DFT results

According to DFT-r2SCAN, an O atom (bonded to 1 In and 3 Zn; 3.74 Å from the defect) at an O vacancy holding two H (charge 0; as two H on metals; the missing O was bonded to 1 In and 3 Zn; nearest metals Zn at 1.8 Å, In at 2.1 Å, Zn at 2.1 Å, Zn at 2.6 Å and Zn at 3.5 Å) in amorphous In-Ga-Zn oxide (In:Ga:Zn = 1:1:2) (remark: not checked against measurements; a learned potential made the glass; with the core hole its sign may differ) has an initial-state contribution to the O 1s binding energy shift from the average over O atoms in the defect-free film of 0.16 eV and an O 1s BE shift (initial state only, same atom, defective minus pristine) of 0.14 eV.

According to DFT-r2SCAN, an O atom (bonded to 1 Ga and 3 Zn; 3.66 Å from the defect) at interstitial H (charge +1; as a hydroxyl; nearest metals Zn at 2.5 Å, Zn at 2.5 Å, Zn at 2.5 Å, Zn at 2.9 Å and Ga at 2.9 Å) in amorphous Ga-Zn oxide (Ga:Zn = 1:2) (remark: not checked against measurements; a learned potential made the glass; without the cell's charged background, about 0.2 eV higher per unit of positive charge; with the core hole its sign may differ) has an initial-state contribution to the O 1s binding energy shift from the average over O atoms in the defect-free film of 0.71 eV and an O 1s BE shift (initial state only, same atom, defective minus pristine) of 0.03 eV.

According to DFT-r2SCAN, an O atom (bonded to 1 In and 3 Zn; 3.51 Å from the defect) at interstitial H (charge +1; as a hydroxyl; nearest metals Zn at 2.4 Å, Zn at 2.4 Å, In at 2.5 Å, Zn at 2.8 Å and In at 2.9 Å) in a-InGaZnO (In:Ga:Zn = 5:1:6) (remark: not checked against measurements; a learned potential made the glass; without the cell's charged background, about 0.2 eV higher per unit of positive charge; with the core hole its sign may differ) has an initial-state contribution to the O 1s binding energy shift from the average over O atoms in the defect-free film of 0.11 eV and an O 1s BE shift (initial state only, same atom, defective minus pristine) of -0.03 eV.

At the DFT-r2SCAN level, an O atom (bonded to 1 In and 2 Ga; to 1 In and 3 Ga without the defect; 2.89 Å from the defect) at interstitial H (charge +1; as a hydroxyl; nearest metals Zn at 2.5 Å, Ga at 2.7 Å, In at 2.8 Å, Zn at 2.9 Å and Zn at 3.0 Å) in low-density amorphous structure of InGaZnO4 at 5.53 grams per cubic centimetre (remark: not checked against measurements; a learned potential made the glass; without the cell's charged background, about 0.2 eV higher per unit of positive charge; with the core hole its sign may differ) shows an initial-state contribution to the O 1s binding energy shift from the average over O atoms in the defect-free film of 0.55 eV and an O 1s BE shift (initial state only, same atom, defective minus pristine) of 0.15 eV.

At the DFT-r2SCAN level, an O atom (bonded to 1 In, 1 Ga and 1 Zn; 3.36 Å from the defect) at interstitial H (charge -1; as H on metal; nearest metals Ga at 1.6 Å, Zn at 2.0 Å, Ga at 2.6 Å, Ga at 2.9 Å and Ga at 3.0 Å) in amorphous In-Ga-Zn oxide (In:Ga:Zn = 1:3:2) (remark: not checked against measurements; a learned potential made the glass; usually not the lowest form at this charge; without the cell's charged background, about 0.2 eV higher per unit of positive charge; with the core hole its sign may differ) shows an initial-state contribution to the O 1s binding energy shift from the average over O atoms in the defect-free film of -0.23 eV and an O 1s BE shift (initial state only, same atom, defective minus pristine) of -0.04 eV.

At the DFT-r2SCAN level, an O atom (bonded to 3 In; 2.97 Å from the defect) at an O vacancy (charge +2; the missing O was bonded to 2 In and 2 Zn; nearest metals Zn at 1.8 Å, Zn at 2.1 Å, In at 2.3 Å, In at 2.7 Å and Ga at 3.3 Å) in a-InGaZnO (In:Ga:Zn = 2:1:1) (remark: not checked against measurements; a learned potential made the glass; includes a lasting rearrangement of the glass; without the cell's charged background, about 0.2 eV higher per unit of positive charge; with the core hole its sign may differ) shows an initial-state contribution to the O 1s binding energy shift from the average over O atoms in the defect-free film of -0.01 eV and an O 1s BE shift (initial state only, same atom, defective minus pristine) of 0.16 eV.

According to DFT-r2SCAN, an O atom (bonded to 1 In and 2 Ga; 3.73 Å from the defect) at interstitial H (charge -1; as H on metal; nearest metals In at 1.8 Å, In at 2.6 Å, In at 3.2 Å, In at 3.4 Å and Ga at 3.4 Å) in a-InGaZnO (In:Ga:Zn = 1:2:1) (remark: not checked against measurements; a learned potential made the glass; usually not the lowest form at this charge; without the cell's charged background, about 0.2 eV higher per unit of positive charge; with the core hole its sign may differ) has an initial-state contribution to the O 1s binding energy shift from the average over O atoms in the defect-free film of 0.26 eV and an O 1s BE shift (initial state only, same atom, defective minus pristine) of 0.28 eV.

According to DFT-r2SCAN, an O atom (bonded to 2 In and 1 Zn; to 2 In and 2 Zn without the defect; 2.35 Å from the defect) at an O vacancy (charge 0; the missing O was bonded to 2 In and 2 Zn; nearest metals In at 2.1 Å, Zn at 2.1 Å, Zn at 2.6 Å, In at 3.2 Å and In at 3.5 Å) in a-InGaZnO (In:Ga:Zn = 4:2:3) (remark: not checked against measurements; a learned potential made the glass; it may ionize in a larger cell; includes a lasting rearrangement of the glass; with the core hole its sign may differ) has an initial-state contribution to the O 1s binding energy shift from the average over O atoms in the defect-free film of -0.23 eV and an O 1s BE shift (initial state only, same atom, defective minus pristine) of 0.35 eV.

At the DFT-r2SCAN level, an O atom (bonded to 3 In and 1 Zn; 3.78 Å from the defect) at an O vacancy (charge 0; the missing O was bonded to 3 In; nearest metals In at 1.8 Å, In at 1.9 Å, In at 2.7 Å, Zn at 3.0 Å and Zn at 3.3 Å) in amorphous indium zinc oxide with an atomic In:Zn ratio of 1:1 (remark: not checked against measurements; a learned potential made the glass; with the core hole its sign may differ) shows an initial-state contribution to the O 1s binding energy shift from the average over O atoms in the defect-free film of 0.22 eV and an O 1s BE shift (initial state only, same atom, defective minus pristine) of -0.19 eV.

At the DFT-r2SCAN level, an O atom (bonded to 4 Zn; 2.62 Å from the defect) at interstitial H (charge -1; as H on metal; nearest metals Zn at 1.7 Å, Zn at 1.7 Å, In at 2.6 Å, Zn at 2.8 Å and Zn at 3.0 Å) in amorphous In-Zn oxide (In:Zn = 1:3) (remark: not checked against measurements; a learned potential made the glass; usually not the lowest form at this charge; includes a lasting rearrangement of the glass; without the cell's charged background, about 0.2 eV higher per unit of positive charge; with the core hole its sign may differ) shows an initial-state contribution to the O 1s binding energy shift from the average over O atoms in the defect-free film of -0.73 eV and an O 1s BE shift (initial state only, same atom, defective minus pristine) of -0.03 eV.

At the DFT-r2SCAN level, an O atom (neighbours Zn at 1.90 Å (which has 4 O), In at 2.11 Å (4 O), In at 2.17 Å (6 O), In at 2.29 Å (5 O); 2.57 Å from the defect) at an O vacancy holding two H (charge 0; as two H on metals; the missing O was bonded to 2 In and 1 Ga; nearest metals Ga at 1.8 Å, In at 2.1 Å, In at 2.4 Å, Ga at 3.4 Å and Zn at 3.5 Å) in a-InGaZnO (In:Ga:Zn = 3:1:2) (remark: not checked against measurements; a learned potential made the glass; with the core hole its sign may differ) shows an initial-state contribution to the O 1s binding energy shift from the average over O atoms in the defect-free film of -0.18 eV and an O 1s BE shift (initial state only, same atom, defective minus pristine) of -0.56 eV.

According to DFT-r2SCAN, an O atom (bonded to 3 In and 1 Zn; 2.47 Å from the defect) at an O vacancy (charge +2; the missing O was bonded to 4 In; nearest metals In at 2.3 Å, In at 2.3 Å, In at 2.5 Å, In at 2.6 Å and Ga at 3.7 Å) in a-InGaZnO (In:Ga:Zn = 4:1:1) (remark: not checked against measurements; a learned potential made the glass; without the cell's charged background, about 0.2 eV higher per unit of positive charge; with the core hole its sign may differ) has an initial-state contribution to the O 1s binding energy shift from the average over O atoms in the defect-free film of 0.42 eV and an O 1s BE shift (initial state only, same atom, defective minus pristine) of 0.63 eV.